Calculated properties

Within r2SCAN, RuSn2 in No. 140 (ε_biax = -0.8% in the (100) plane) is found to have a density of states N(E) averaged over approximately EF ± 0.2 eV of 0.606 states/eV per atom, an elastic strain energy of 1.983 meV per atom and a mean biaxial stress (tension positive) of -2.060 GPa.

Within evGW0@r2SCAN, Sb3O4Br in P4/mmm is found to have a strong-absorption edge at α = 10 × 10⁴ cm⁻¹ of 3.307 eV, an optical reflectance for 589 nm light of 21.07 %, a 589 nm refractive index of 2.697, a 589 nm extinction coefficient of 0.000, a 193 nm refractive index of 2.626 and a 193 nm extinction coefficient of 1.805.

Within r2SCAN+D3(BJ), Ba2OsO6 in No. 164 is found to have a static dielectric constant κ of 21.2.

K2GeH6 in No. 225 was studied in r2SCAN, where its calculated Eg^dir equals 1.828 eV.

Within PET-OMat-S (machine-learned potential), Ti3WC2As2 in No. 156 is found to have an isotropic shear modulus μ (Hill approximation) of 110.9 GPa, a Young's modulus E in the Hill approximation of 276.4 GPa, an elastic constant C11 of 292.3 GPa, an elastic constant C12 of 108.2 GPa, an elastic constant C13 of 130.7 GPa and an elastic constant C33 of 315.2 GPa.

YZrF6 in Fm-3m (+1% uniaxial strain along [110]) was studied in PBEsol, where its density of states N(E) averaged over approximately EF ± 0.2 eV equals 0.845 states/eV per atom, its elastic strain energy equals 0.009 meV per atom and its σ_uniaxial (tensile > 0) equals 0.033 GPa.

Sc6Se3Te2O in No. 12 was studied in r2SCAN, where its density of states N(E) averaged over approximately EF ± 0.4 eV equals 0.531 states/eV per atom, its frequency of the highest optical mode at Γ in the computed cell equals 334.4 1/cm and its ΔH_mix relative to Sc2SeTe (R-3m) and Sc2SeO (R-3m) equals 86.85 meV per atom.

Within PET-MAD-S 1.6 (machine-learned potential), Li2MgZnAs2 in No. 115 is found to have a direction-averaged lattice contribution to the thermal conductivity at 300 K of 5.083 W/(m·K), a κ_lat ⊥ c at 300 K of 5.589 W/(m·K), a c-axis lattice thermal conductivity at 300 K of 4.069 W/(m·K) and a lattice thermal conductivity (κxx + κyy + κzz)/3 at 300 K with one isotope per element of 5.269 W/(m·K).